Simulation summary

rhombohedral Zn$_2$SSe (space group R3m), +1.6% strain applied along the [0001] axis / Stillinger-Weber (force field) / strain-induced change in total energy 1.889 meV atom⁻¹ / axial stress under uniaxial loading (tensile positive) 1.779 GPa